NpFe<sub>2</sub>Si<sub>2</sub> (space group I4/mmm, no. 139) | r²SCAN | net moment 0.0 μB/atom
Li<sub>3</sub>ScCl<sub>6</sub> (space group C2/m, no. 12) | r²SCAN | shear modulus 14.2 GPa | Young's modulus 35 GPa
Cr2TiO6 (space group P21) | r²SCAN+rVV10 | energy of formation -2.5 eV/atom
FePO4 (space group I-4), start: HSE06 | G₀W₀@HSE06 | band gap by G0W0 from HSE06 6.53 eV | least direct gap within one spin by G0W0 from HSE06 6.57 eV | splitting of the conduction edge between the spins by G0W0 from HSE06 0.00 eV | splitting of the valence edge between the spins by G0W0 from HSE06 0.00 eV
ScAlO (space group P4/nmm, no. 129) | GGA-PBE | energy of formation -1.9 eV/atom
KAuSe2 (space group P4/mbm) | HSE | theoretical least direct gap 1.95 eV
Np3Ru4In5 (space group P4/mmm) | GGA-PBE | energy of formation 0.0 eV/atom
Zr<sub>3</sub>Ru<sub>3</sub>As<sub>2</sub>P (space group P-62m, no. 189) | r²SCAN | energy of formation -1.0 eV/atom
Cs<sub>2</sub>FeSbSe<sub>4</sub> (space group C2/m, no. 12) | r²SCAN+rVV10 | volume 37 Å³/atom
CaMnTc₂O₆ (calcium manganese technetium oxide) (space group R3, no. 146) | HSE | theoretical least direct gap 3.18 eV | density 5.36 g/cm³
SrPdSb (space group Pnma, no. 62) | r²SCAN | energy of formation -1.0 eV/atom
Ta<sub>3</sub>GeC (space group Pnma, no. 62), no spin | GGA-PBE | density 14.04 g/cm³ | cohesive energy 7.63 eV/atom | states at Fermi level 0.37 per eV per atom
Na<sub>12</sub>Cu<sub>3</sub>Se<sub>8</sub> (space group I-4m2, no. 119) | r²SCAN+rVV10 | largest atomic moment 0.33 μB | magnetisation 0.02 T | size of the spin polarisation at Fermi level 85 % | lead of parallel spins over the best other order 6 meV per magnetic atom
ZrNb3O6 (space group R-3), no spin | r²SCAN | volume 14 Å³/atom
Tl<sub>3</sub>HgBr<sub>5</sub> (space group I4/mcm, no. 140) | HSE | theoretical band gap 2.5 eV
ferroelectric KDP (KH<sub>2</sub>PO<sub>4</sub>) | r²SCAN | density 2.33 g/cm³ | energy above competing phases -23 meV/atom | cohesive energy 4.50 eV/atom; vs measured: KH2PO4 (tetragonal, I-42d): density = 2.338 g/cm³ (specific gravity)